formula & symmetry & system & functional & remark & result & lab value \\
\hline
monoclinic MoB & C2/c, No. 15 & - & HSE06 hybrid DFT & - & density of states within about 0.4 eV of the Fermi energy 0.334 states/eV per atom & - \\
hexagonal NbAu$_{2}$(10$\bar{1}$0) surface & P6/mmm, No. 191 & 8.0 Å slab & r2SCAN+SOC & - & density of states within about 0.2 eV of the Fermi energy 0.846 states/eV per atom & - \\
Hf3Ta2NbC6 & P-3m1 & Sc substituting for Hf (site 2 of 2), 1 in 9 & r2SCAN meta-GGA & doubtful & energy of substitution 0.16 eV & - \\
orthorhombic HfPdSi & Pnma, No. 62 & $\mathrm{Sc_{Hf}}$, 1 out of 8 & PET-OMat-S+D3(BJ) (machine-learned potential) & - & energy of substitution -0.17 eV & - \\
Nb10SeO3 & Amm2 & - & rVV10 & - & formation energy from the elements -0.86 eV/atom & - \\
monoclinic Nb$_{2}$Te$_{3}$ & C2/m, No. 12 & - & HSE06 hybrid DFT & doubtful: it includes the strain energy of another functional's geometry & formation energy from the elements -0.56 eV/atom & - \\
monoclinic ordered Ta$_{2}$Se$_{1.5}$S$_{1.5}$ & Pm, No. 6 & - & DFT-LDA & - & density of states within about 0.4 eV of the Fermi energy 0.428 states/eV per atom & - \\
tetragonal Sc$_{2}$Zn$_{2}$Sn(100) surface & P4/mbm, No. 127 & 10.2 Å slab & r2SCAN meta-GGA & - & density of states within about 0.2 eV of the Fermi energy 0.643 states/eV per atom & - \\
tetragonal Fe$_{4}$Ni$_{5}$ & I4/mmm, No. 139 & - & EAM (force field) & - & Voigt–Reuss–Hill shear modulus 138.8 GPa; VRH-averaged elastic modulus E 356.6 GPa; single-crystal elastic constant C11 538.2 GPa; single-crystal elastic constant C12 64.97 GPa; single-crystal elastic constant C13 222.7 GPa; single-crystal elastic constant C33 387.3 GPa & - \\
monoclinic ordered Cd$_{0.75}$Hg$_{0.25}$S$_{0.75}$Se$_{0.25}$ & Cm, No. 8 & - & DFT (PBEsol) & - & aggregate shear-wave velocity V$_{S}$ 1.677 km/s; Debye temperature Θ$_{D}$ from the average sound velocity 190.9 K & - \\
monoclinic Y$_{2}$CoIr$_{2}$Rh & C2/m, No. 12 & - & DFT-LDA & - & volume per atom 16.3 Å³/atom & - \\
tetragonal Ta$_{3}$Au(110) surface & P4/mmm, No. 123 & 9.5 Å slab & mBEEF & - & electron work function 4.65 eV & - \\
orthorhombic LuAlO$_{3}$(001) surface & Pnma, No. 62 & 5.1 Å slab & r2SCAN-L & doubtful: it includes the strain energy of another functional's geometry & surface energy per unit area 1.60 J/m^2 & - \\
BaPt2As & Fddd & - & HSE06 hybrid DFT & - & volume per atom 27.8 Å³/atom & - \\
PtAg$_{3}$Zn$_{4}$ & - & (110) film, thickness ~8 Å, Cu replacing the outermost Ag atoms & HSE06 hybrid DFT & doubtful & electron work function 4.38 eV & - \\
TiSn$_{2}$TaS$_{8}$ & - & neutral $\mathrm{V_{S}}$ (next to 2 Sn and 1 Ti) in a sheet, supercell size: 36 atoms & TASK & - & electron work function 5.59 eV & - \\
orthorhombic CdHg$_{2}$Te$_{3}$(110) surface & F222, No. 22 & 6.0 Å slab & HSE06 hybrid DFT & doubtful: it includes the strain energy of another functional's geometry & surface energy per unit area -0.30 J/m^2 & - \\
In4N2PAs & P1 & O substituting for N (site 1 of 2), 1 in 8 & MACE-MPA-0 (machine-learned potential) & - & energy of substitution -2.84 eV & - \\
tetragonal NbPd$_{12}$Sn$_{3}$ & P4/mmm, No. 123 & neutral $\mathrm{V_{Pd}}$ (site 4 of 5), 32-atom simulation cell, with respect to the elemental phases & optB86b-vdW & doubtful: it includes the strain energy of another functional's geometry & E$_{f}$ 1.95 eV & - \\
orthorhombic Co$_{3}$Cu$_{2}$Al$_{8}$(110) surface & Cmmm, No. 65 & 19.6 Å slab & PET-OMat-S (machine-learned potential) & - & surface energy per unit area 1.31 J/m^2 & - \\
MoSi2-type Cr$_{2}$Al & - & $\mathrm{Na_{Cr}}$, 1 out of 18 & PET-OMat-S (machine-learned potential) & - & energy of substitution 3.70 eV & - \\
tetragonal TaRh(001) surface & P4/nmm, No. 129 & 17.9 Å slab & DFT (PBEsol) & - & computed band gap 0.00 eV & bulk TaRh (phase not stated): band gap 0 eV (a metal, no gap) \\
orthorhombic K$_{2}$SBr$_{3}$Cl$_{3}$ & Fmm2, No. 42 & - & TPSS & doubtful & hole conductivity effective mass (directional harmonic mean) 1.694 m₀ & - \\
Mg2SiO4 & Cmc21 & Sn substituting for Mg (4-fold site), 1 in 20 & r2SCANh & - & computed width of the largest electronic gap close to E$_{F}$ 3.559 eV; computed HOMO-LUMO energy gap ΔE$_{HL}$ 3.559 eV & undoped Mg2SiO4 (forsterite, Pnma): band gap 7.8 eV \\